Al2SbAs in P-6m2, 3 + 3 superlattice; HSE06; calculated E_g: 0.00 eV